orthorhombic Rb2BePo2 in Ibam, No. 72 by r²SCAN+rVV10 → principal component of the electric field gradient at the rubidium site -2.15 ×10²¹ V/m², Rb-site field-gradient asymmetry parameter 0.91, magnitude of the Rb quadrupole coupling constant 6.94 MHz, highest nuclear quadrupole resonance frequency of rubidium 3.92 MHz, principal component of the electric field gradient at the beryllium site 0.036 ×10²¹ V/m², Be-site field-gradient asymmetry parameter 0.02
orthorhombic Sr2AlZrS5 in Cmc21, No. 36 by DFT (r2SCAN) → ΔEf -1.9 eV/atom
rhombohedral NaTlIBr in R3m, No. 160 by r²SCAN+rVV10 shifted to the HSE06 gap → refractive index extrapolated to infinite wavelength 2.08, ε∞ 4.33, refractive index n (λ = 589 nm) 2.18, birefringence Δn at long wavelengths 0.106, birefringence at 589 nm 0.128, Abbe number 15
tetragonal CaY2In9 in P4/mmm, No. 123 by DFT (r2SCAN) → ΔEf -0.5 eV/atom
monoclinic CsRuH2Cl8 in C2/m, No. 12 by hybrid DFT (HSE06) → calculated band gap Eg 1.7 eV
Ca2Pd3PtAl4 in P-4m2 by DFT (r2SCAN) → intraband plasma frequency 4.94 eV, rms Fermi velocity ⟨v_F²⟩^(1/2) 6.20 ×10⁵ m/s, ρ·λ 13.4 ×10⁻¹⁶ Ω m², minimum unscreened plasma frequency 4.04 eV, largest intraband plasma frequency 5.34 eV, electrical resistivity times electron mean free path (ρ·λ) for transport along the best axis 11.2 ×10⁻¹⁶ Ω m²
V4Fe4Ir5 in I4/m by DFT (r2SCAN) → N_3d(EF) of V in states/(eV·V atom) 0.95, N_3d(EF) of Fe in states/(eV·Fe atom) 0.79, N_5d(EF) of Ir in states/(eV·Ir atom) 0.46
monoclinic InGaTe3 in Cc, No. 9 by r²SCAN+rVV10 → electron effective mass me* at 3° to [101] 0.19 m₀, electron effective mass me* at 3° to [10−1] 0.50 m₀, electron effective mass along the b axis 0.74 m₀
Fr2NiCl4 in I4/mmm by r²SCAN+U+rVV10 → ΔEf -1.7 eV/atom
orthorhombic C12H12NaO12Y in C2221, No. 20 by r²SCAN+rVV10 → E_hull 133 meV atom⁻¹, cohesion energy 5.20 eV/atom, calculated density 2.01 g/cm³
SrB2H6 in R3m by r²SCAN+rVV10 shifted to the HSE06 gap → refractive index extrapolated to infinite wavelength 1.74, ε∞ 3.03, refractive index n (λ = 589 nm) 1.77, birefringence Δn at long wavelengths 0.066, birefringence at 589 nm 0.069, Abbe number 37
rhombohedral Mn2Fe3Sb(PO4)6 in R3, No. 146 by r²SCAN+U → modulus of rigidity (G) 58.3 GPa, modulus of elasticity 153 GPa, Poisson's ratio (μ) 0.32, calculated density 3.58 g/cm³, bulk modulus under hydrostatic loading 137 GPa, universal elastic anisotropy index 0.10
orthorhombic Sr2CrO4Cl in Pbcm, No. 57 by r²SCAN+U → ΔEf -2.8 eV/atom
cubic cesium hexachlorocerate(IV) in Fm-3m, No. 225 by r²SCAN+rVV10 shifted to the HSE06 gap → absorption threshold for vertical transitions at α = 10 μm⁻¹ 3.60 eV, α_direct at λ = 589 nm 0.00 per μm, ideal solar cell efficiency for a 0.5 μm thick absorber with direct absorption only 1.1 %
NiRh5Zn4 in P4/mmm by DFT (r2SCAN) → absorption cross section per unit volume of a small sphere in water from 400 to 700 nm 17 μm²/μm³, absorption cross section per unit volume of a small sphere in water from 700 to 1350 nm 5.2 μm²/μm³
hexagonal EuMgCd in P-62m, No. 189 by DFT (r2SCAN) → principal component of the electric field gradient at the europium site 2.98 ×10²¹ V/m², Eu-site field-gradient asymmetry parameter 0.59, magnitude of the Eu quadrupole coupling constant 65.0 MHz, highest nuclear quadrupole resonance frequency of europium 18.4 MHz, principal component of the electric field gradient at the magnesium site 0.32 ×10²¹ V/m², Mg-site field-gradient asymmetry parameter 0.61